Computed values

At the PBEsol level, BaSiN$_{2}$ (space group Cmce) (remark: without LO-TO splitting) shows a top optical phonon of 1061 cm-1.
According to HSE06, Ca$_{2}$TaN$_{3}$ (space group C2/c) has a calculated band gap of 2.27 eV.
According to PET-OMat-S (machine-learned potential), Ge$_{5}$C$_{3}$ (space group Cm) ((001) biaxial strain, ε$_{∥}$ = +2%, ε$_{⊥}$ = 0) (remark: without LO-TO splitting) has a top optical phonon of 871 cm-1.
At the SevenNet-0 (machine-learned potential) level, CdIn$_{2}$SnO$_{6}$ (space group R3) shows a volume of 13.4 Å³/atom.